DFT results

Calculations on tetragonal SrHfO<sub>3</sub> (No. 140) with DFT-PBE (remark: doubtful) yield an energy of formation of -3.32 eV per atom. In the lab, SrHfO3 (Pnma) shows a formation enthalpy of -426.26 kcal/mol (298 K).

Calculations on trigonal V<sub>2</sub>Ti<sub>2</sub>S<sub>7</sub>Se (No. 156) with PBE+D3(BJ) yield an energy of formation of -1.16 eV per atom.

With DFT (LDA), we obtain for RuAl2B6 (R-3m) (remark: doubtful: it includes the strain energy of another functional's geometry) an energy of formation of -0.06 eV per atom.

Calculations on Ga3NPSb (P3m1) with PET-MAD-S 1.6 (machine-learned potential) yield an energy of formation of -0.09 eV per atom.

With r²SCAN+D3(BJ)-ATM, we obtain for trigonal Nb<sub>4</sub>CN<sub>3</sub> (No. 156) (P3m1 order with 25% unlike pairs) an energy of formation of -1.03 eV per atom.

Calculations on tetragonal NbMoO<sub>5</sub> (No. 107) with DFT-PBE yield an energy of formation of -2.15 eV per atom.

With SevenNet-0 (machine-learned potential), we obtain for CrSi2-type WAl2 (P6222) an energy of formation of -0.20 eV per atom.

Calculations on rhombohedral NiAgCu<sub>4</sub>Al<sub>2</sub> (No. 160) with DFT-PBE yield an energy of formation of -0.16 eV per atom.